- Y3Bi5O12 (I-43m), ion: O, by: vacancy, directions: 3: r²SCAN (on a learned potential's structures, which DFT didn't relax again where its forces were small, with any size correction from that potential's own relaxations) E_m (O vacancy, 3D) 1.07 eV
- CdAl₂F₈ (P4₂/n): r²SCAN+rVV10 mass per unit volume 3.63 g/cm³, energy above the lowest-energy combination of other phases 102 meV/atom, E_coh 4.88 eV per atom
- MgPtSi (P-62m): r²SCAN mass per unit volume 8.62 g/cm³, E_coh 4.74 eV per atom, Fermi-level density of states 0.312 per eV per atom
- Li2PdAl (F-43m), (110) surface: RPBE CO adsorption energy (RPBE) -0.76 eV
- SrAl₃Si (P4/nmm): PBEsol G-modulus 23 GPa, E 61 GPa
- HfTi₃O₈ (P2/c): HSE06 calculated band-gap energy 4.65 eV
- Ba5SrIn4O12 (Cmmm): HSE06 magnetic moment per atom 0.00 μB/atom
- MgTi₂N₃ (C2/m): r²SCAN hydrogen adsorption energy calculated with the r²SCAN functional -0.17 eV